Computed values

Formula  Symmetry  System  Method  Remark  Result  lab value
BiOI  P3m1, no. 156  -  r²SCAN+rVV10  -  energy of formation -0.77 eV per atom  -
Nb2S3  Pnnm, no. 58  -  r²SCAN+rVV10  -  energy of formation -1.35 eV per atom  -
ZrSnN2  R3m  -  r²SCAN+rVV10  -  density 6.25 g/cm³; energy above competing phases 284 meV/atom; cohesive energy 5.58 eV/atom  -
WV7O16  Cm, no. 8  -  r²SCAN+U  -  largest atomic moment 1.39 μB; magnetisation 0.43 T; lead of parallel spins over the best other order 8 meV per magnetic atom  -
(0001)-oriented NdTlTe2 surface  R-3m, no. 166  -  r²SCAN+rVV10  -  surface energy 0.31 J/m²  -
Cr6C  C2/m, no. 12  -  r²SCAN  -  density 6.49 g/cm³; energy above competing phases 129 meV/atom; cohesive energy 3.95 eV/atom; states at Fermi level 0.24 per eV per atom  -
ZnMn2Sb2  Amm2, no. 38  -  r²SCAN  -  density 6.65 g/cm³; energy above competing phases 233 meV/atom; cohesive energy 2.55 eV/atom; states at Fermi level 0.43 per eV per atom  -
ZrF2  P6_3/mmc, no. 194  -  r²SCAN+rVV10  -  bulk modulus 62 GPa  -
BaMn3Se4  Ama2  -  r²SCAN  -  net moment 0.00 μB per atom  -
ZrNi2S4  P2/m, no. 10  -  r²SCAN+rVV10  -  volume 17.3 Å³ per atom  -
half-Heusler PdYSb  -  -  r²SCAN  -  bulk modulus 96 GPa  -
TiCr2ZnN2  P6_3/mmc, no. 194  -  r²SCAN  -  largest atomic moment 2.24 μB; magnetisation 0.00 T; size of the spin polarisation at Fermi level 0.00 %; lead of parallel spins over the best other order -43 meV per magnetic atom  -
Al2Be3Rh4Co2  I4/mmm, no. 139  -  PBEsol  -  volume 11.2 Å³ per atom  -
Ti2NbO5  Cc  -  r²SCAN+U  -  density 4.99 g/cm³; energy above competing phases 54 meV/atom  -
Mn2Cr3  I4/mmm, no. 139  -  r²SCAN+rVV10  -  net moment 0.00 μB per atom  -
Mn2TiO6  P42/mnm  -  HSE06  -  volume 9.5 Å³ per atom  -
Ge2Sb4Se3  P-3m1  -  r²SCAN+D4  -  bulk modulus 31 GPa  -
MoSi2-type FeAl2  I4/mmm  no spin  r²SCAN  -  density 4.88 g/cm³; cohesive energy 4.20 eV/atom  -
(130)-oriented CuPtHf surface  Cmcm, no. 63  -  r²SCAN  -  work function 4.09 eV  -
Mg2Sc2Te5  C2/c  -  r²SCAN+rVV10  -  net moment 0.00 μB per atom  -
Cu7Ge8Sb5S24  P1  (011) surface  r²SCAN+rVV10  may be polar  surface energy 0.43 J/m²  -
CuLaBa3As4  Pc, no. 7  -  r²SCAN  -  energy of formation -1.25 eV per atom  -
TeO2  P-421m  -  r²SCAN+D4  -  density 5.17 g/cm³  TeO2 (tetragonal 422, P41212): density 5990 kg/m³
NiMn3Si4  P2_1, no. 4  -  r²SCAN  -  energy of formation -0.35 eV per atom  -
Fe3ScO6  Ia-3  -  r²SCAN+U  -  net moment 0.00 μB per atom  -
Zn3V2Hf2  P6/mmm, no. 191  -  r²SCAN  -  energy of formation -0.21 eV per atom  -
Sc2CHF  R-3m, no. 166  -  r²SCAN+rVV10  -  bulk modulus 75 GPa  -
(0001)-oriented NiTiGe surface  P3m1, no. 156  alternative termination, non-spin-polarized  r²SCAN  -  surface energy 2.01 J/m²  -
WNi2O6  P2/c, no. 13  -  r²SCAN+U  the magnetic order is undecided  largest atomic moment 1.66 μB; magnetisation 0.10 T; lead of parallel spins over the best other order -54 meV per magnetic atom  -
Cd12Na2S15  P1, no. 1  -  HSE06  -  theoretical least direct gap 1.45 eV; theoretical band gap with spin-orbit coupling 1.45 eV  -
IrFe2V  F-43m, no. 216  -  r²SCAN  -  density 11.44 g/cm³; energy above competing phases 65 meV/atom; cohesive energy 5.53 eV/atom; states at Fermi level 0.71 per eV per atom  -
LaYCrO6  P-1  -  r²SCAN  -  volume 13.2 Å³ per atom  -